Calculated properties

hybrid DFT (HSE06) predicts that a Si dangling bond (backed by two Si and one Ge, a model of the Pb1 centre) with added F near the interface of SiO2 on Si0.5Ge0.5(001) strained to Si (1.0 Å into the Si0.5Ge0.5 from interface 1) (remark: one site in one model; the site was built around H, so may be tight; a lower structure may be missing; not checked against measurements) has a F binding energy (positive if bound) relative to interstitial F 8.4 Å into Si0.5Ge0.5, Fermi level at the Si0.5Ge0.5 VBM of 2.49 eV, a F binding energy, interstitial reference 8.4 Å into the Si0.5Ge0.5 (positive = bound), E_F at the Si0.5Ge0.5 midgap of 2.84 eV and an energy gained by moving F from an interstitial site 8.4 Å into Si0.5Ge0.5 to the bound site, E_F at the conduction-band edge of Si0.5Ge0.5 of 2.24 eV.
r²SCAN with HSE06 band edges predicts that the Cr_{i} defect in Zn4SeS3 [P-43m] (alloy with ordered site occupancies) (remark: a lower state may be missing) has an E_ZPL (electron capture, initial charge +2) of 2.05 eV, a lattice relaxation energy for electron capture by the +2 charge state of 0.54 eV and an emission linewidth at 300 K for electron capture by the +2 charge state of 0.40 eV.
DFT (LDA) predicts that perovskite SrTiO3:Nd,Al (4 Nd_Sr + 4 Al_Ti per 8 f.u.) (Cc structure, single quasi-random supercell, no applied stress, pseudo-cubic axes a, b, c from shortest to longest) (remark: not checked against measurements; omits the quantum motion that keeps real SrTiO3 non-polar; includes local shifts around the defects) has a site-averaged Ti polar displacement δ_a of 0.008 Å, a site-averaged Ti polar displacement δ_b of 0.010 Å, an average Ti polar off-centering along c of 0.010 Å and an ionic polarization calculated from formal charges of 1.1 μC/cm².
PBEsol ΔSCF on r²SCAN+rVV10 geometries predicts that a C atom (in C5H7O2; bonded to O and 2 C; one of 2 alike) of reacted acetylacetone (enol) (split into C5H7O2 (on Ga) and H (on O)) on β-phase Ga2O3 (010) facet with a hydroxyl layer of 5.8 terminally bound and 5.8 bridge-bonded OH per nm² (surface coverage 0.73 nm⁻²) (remark: its lab check passed, but had no case like this; other products may be lower) has a C 1s binding energy (referenced to the vacuum level of the adsorbate-free surface, calibrated to one measured line) of 291.99 eV.
DFT (r2SCAN) gives substitutional Cl on Co sites at the Σ11 (113)[1-10] symmetric tilt grain boundary of fluorite-type CoSi2 (solute swapped for a Co atom 3.5 Å from the plane of the boundary, one per 0.94 nm² of boundary area) (remark: not checked against measurements) an E_seg relative to a substitutional site in bulk CoSi2 (negative if bound) of 0.98 eV.
DD-PBE0 on HSE06 geometries gives the Y_{La}–Y_{La} center in A-type lanthanum sesquioxide (charge +1, spin 1/2, about Cs symmetry, nucleus: La with 7 O at 2.36 to 2.69 Å, 2.64 Å from the atom with the most spin) a N↑ − N↓ in the atom's Voronoi cell of -0.006 electrons.
LC-ωPBE-D3(BJ)/SMD//B3LYP-D4 predicts that the aqueous cleavage of the Ge-Si bond of GeH2(SiH3)-SiH3 (a cluster model of SiGe) by OH⁻ (4 further explicit waters, etchant at 1 mol/L, direct path with no adduct) (remark: this method missed its lab check; no saddle was found, so a constrained structure stands in for it) has a Gibbs free energy of the first transition state (Ge–O formation, Ge–Si cleavage and H transfer) relative to the separated reactants at 25 °C of 131.1 kJ/mol.
ωB97X-D3(BJ) gives the first-order saddle point on the gas-phase protolysis pathway from Pt(CH3)2(CO)2 + HBr to Pt(CH3)Br(CO)2 + CH4 (on the singlet potential energy surface) a forming H–C bond length of 1.38 Å and a Mayer bond order (MBO) of the H–C bond being formed of 0.36.
rev-vdW-DF2 predicts that the band of the O-H stretch of OH bonded to Hf (the 3rd highest in wavenumber of 3 such; one mode per cell) at the reacting site before the step Hf-O-H* + InMe3 → Hf-O-InMe2* + CH4 (earlier: HfCl4 binds at O-H and loses Cl as HCl, then H2O replaces the grafted group's Cl with OH, releasing HCl (three times)) on hydroxylated (101) face of α-cristobalite SiO2 with 4.9 OH nm⁻² present as single silanols (cell covering 1.6 square nanometres) has an average bond length for the stretching mode of 0.973 Å.
r²SCAN-D4/SMD//B3LYP-D4 predicts that the aqueous cleavage of the Si-O bond of Si(OH)2-O in the ring Si(OH)2O(SiH2O)2 (a cluster model of strained SiO2) by HF2⁻ with NH4⁺ (extra explicit H2O: 3, etchant: 1 mol/L, preassociated, mechanism: associative) (remark: this method missed its lab check) has a ΔG of the reactant complex vs. separated reactants (25 °C) of 2.7 kJ/mol, a G_rel of the Si–F bond-forming, H-transfer transition state TS1 (25 °C, zero at separated reactants) of 31.6 kJ/mol, a free energy ΔG of the reaction intermediate referenced to infinitely separated reactants (adduct, 25 °C) of 18.7 kJ/mol, a free energy of the second transition state (Si–O bond breaking and 2 hydrogen transfers) with respect to the isolated reactants at 25 °C of 41.2 kJ/mol and a Gibbs free energy change from the separated reactants to the product complex at 25 °C of -11.1 kJ/mol.
DFT (PBEsol) gives Cu randomly substituted for Ru in elemental ruthenium (Ru) [P6_3/mmc] (N_defects/N_sites = 3.1/100) a theoretical density of 12.6 g cm⁻³ and a volume change relative to the perfect crystal with the same number of lattice sites (uncertainty at least 0.5 percentage points) of -0.3 %.
r²SCAN+rVV10//rev-vdW-DF2 gives the decomposition of surface-bound Mo(CH2CHCHCH2)3 to surface-bound Mo(CH2CHCHCH2)2(CH2CHCHCH) and hydrogen adatom on Mo(110) (remark: this method puts whole depositions too far uphill) a ΔE of reaction with adsorbates at infinite separation of -1.13 eV.
LAK on r²SCAN geometries predicts that an In atom (bonded to 5 O; 2.87 Å from the defect) at an O vacancy (charge 0; the missing O was bonded to 2 In and 2 Zn; nearest metals In at 1.7 Å, Zn at 1.9 Å, Zn at 2.1 Å, In at 2.9 Å and Zn at 3.2 Å) in amorphous In-Zn-O with In:Zn = 1:5 (remark: such values missed their lab check, which had only other elements; a learned potential made the glass; it may ionize in a larger cell) has a ¹¹⁵In quadrupolar coupling constant C_Q of 243 MHz.
DFT (r2SCAN) predicts that ZrO2:Eu (12.5 cat%) in the monoclinic P21/c phase with compensating V_O on 3.12% of sites (cell and ions relaxed to zero stress, single Zr28Eu4O62 SQS cell) (remark: not checked against measurements; 4f levels left out) has a calculated band-gap energy (counting any defect levels) of 4.04 eV.
PBE0-D3(BJ)/SMD//B3LYP-D4 predicts that the formation of CH3COOH and Ge(OH)(GeH3)(SiH3)2 from CH3C(O)OOH and GeH(GeH3)(SiH3)2 in aqueous solution (non-ionized species at 1 mol·L⁻¹ in pure water, solvent not modeled explicitly) (remark: checked against only a few measurements) has a ΔG of reaction (25 °C) of -340.3 kJ/mol.
r²SCAN on HSE06 geometries predicts that the Co_{Zr} defect in baddeleyite (zirconium(IV) oxide) (charge +1, spin 2, about C1 symmetry, nucleus: Zr with 7 O at 2.04 to 2.28 Å, 3.15 Å from the atom with the most spin) (remark: a lower, rearranged state exists; the ground state is unsure) has a N↑ − N↓ in the atom's Voronoi cell of 0.000 electrons.
ωB97X-D3(BJ) predicts that the transition state of the gas-phase protolysis Pt(CH3)2(cod) + H2O2 → Pt(CH3)(OOH)(cod) + CH4 (singlet path; cod: 1,5-cyclooctadiene) has an imaginary frequency magnitude of 1289 cm⁻¹ and a net Hirshfeld charge on the first reactant moiety of 0.23 e.
rev-vdW-DF2 with spin-orbit coupling gives Ga2SeTe (GaSe structure) bilayer, AbbA CbbC, layers ordered Se-Ga-Ga-Te then Te-Ga-Ga-Se going up (stacking listed bottom to top, anions in uppercase) (remark: not checked against measurements) a calculated band-gap energy of 0.72 eV.
r²SCAN+rVV10 predicts that the reaction Hf-O + NH3 → Hf-NH2 + H-O of one molecule with one Hf-O bond in vitreous La2Hf2O7 (single typical site, bond length 2.02 Å, target Hf coordination: 6 O, leaving O coordination: 2 Hf and 1 La, angles to the bond at O: 104°, 138°) (remark: barely checked against measurements; a learned potential made the glass; other bonds change too; probably about 0.2 eV too low, to judge by coupled cluster on molecules; the search is unsure in glasses with a metal; the attacked bond doesn't fully break) has a ΔE‡ (relative to the separated gas molecule and glass) of 2.18 eV.
LAK on r²SCAN geometries predicts that crystalline GaAlAs2 (P-4m2) with 3.4×10²⁰ cm⁻³ of C impurities at 3.12% Ga-site occupancy (long-range-ordered alloy, regularly spaced neutral dopants, constrained to the pristine r2SCAN cell, no SO coupling) (remark: not checked against measurements; one dopant per cell can't show mixed charge states) has a no. of free carriers per dopant (host conduction or valence band) of 0.00.
r²SCAN ΔSCF gives a Zn atom (with a share of the trapped electrons; neighbours O at 1.93, 2.00 and 2.20 Å; nearest metal In at 2.53 Å; 2.84 Å from the defect) at an O vacancy holding one H (charge -1; as H on metal; the missing O was bonded to 2 In and 2 Zn; nearest metals Zn at 2.1 Å, In at 2.2 Å, In at 2.3 Å, Zn at 2.8 Å and Zn at 3.0 Å) in amorphous In-Zn-O with In:Zn = 1:3 (remark: not checked against measurements; a learned potential made the glass; it may ionize in a larger cell; metals trap two of the electrons, and in HSE06 such forms are almost never as stable as charge +1; without the cell's charged background, about 0.2 eV higher per unit of positive charge) a core-electron binding energy shift ΔCEBE of Zn 2p from the Zn mean in the defect-free film of 0.21 eV.
PBEsol on rescaled r²SCAN geometries predicts that Al3Ir [P63/mmc] (remark: not checked against measurements) has an area-normalized bulk ballistic conductance G_bal/A along [11-20] at 300 K of 0.268 ×10¹⁵ S/m².
transition-state theory on RPBE with PBEsol's prefactor gives a single Rh adatom at a B step (with a triangular microfacet) of Pd(111) (remark: the same calculation in r2SCAN+rVV10 missed its lab check on barriers; the adatom is metastable, as it's lower once it enters or rearranges the surface; the slab's magnetism may be an artefact; the prefactor is assumed, and may be tenfold off; only a scale, as the barrier is under 3 kT) an exchange rate per path for step descent at 100 °C of 1.9e+11 s⁻¹, an exchange rate per path for step descent at 250 °C of 3.8e+11 s⁻¹ and an exchange rate per path for step descent at 400 °C of 5.6e+11 s⁻¹.
DFT (r2SCAN) gives an O atom (bonded to 1 In, 1 Ga and 1 Zn; 3.42 Å from the defect) at an O vacancy holding one H (charge +1; as H on metal; the missing O was bonded to 1 In and 3 Zn; nearest metals Zn at 1.9 Å, Zn at 2.3 Å, Zn at 2.5 Å, In at 2.8 Å and Zn at 3.8 Å) in a-In–Ga–Zn–O with cation ratio In:Ga:Zn = 2:1:2 (remark: such values missed their lab check; a learned potential made the glass) a C_Q (e²qQ/h) of ¹⁷O of 5.16 MHz and a η_Q of 0.06.